Computed values

r2SCAN predicts that an O atom (bonded to 3 In and 1 Ga; 3.21 Å from the defect) at an O vacancy holding one H (charge -1; as H on metal; the missing O was bonded to 3 In and 1 Ga; nearest metals Ga at 1.9 Å, In at 2.6 Å, In at 2.7 Å, In at 3.1 Å and Ga at 3.2 Å) in a-InGaZnO4 at a low density of 5.53 g/cm³ (remark: such values missed their lab check; a learned potential made the glass; metals trap two of the electrons, and in HSE06 such forms are almost never as stable as charge +1; includes a lasting rearrangement of the glass; the sign means little, as η is near 1) has a quadrupole coupling C_Q of ¹⁷O of 1.86 MHz and a field-gradient asymmetry η of 0.91.